rhombohedral ScAuS2 (space group R-3m) by PET-OMat-S (machine-learned potential) (remark: doubtful: the cell is unstable against strain in DFT) -> elastic constant C11 124.4 GPa, elastic constant C12 73.22 GPa, elastic constant C13 61.42 GPa, elastic constant C33 81.89 GPa, elastic constant C44 -94.04 GPa
cubic Ag3Zn (space group Fm-3m) by PET-OMAD-S (machine-learned potential) -> elastic constant C11 104.8 GPa, elastic constant C12 112.1 GPa, elastic constant C44 48.76 GPa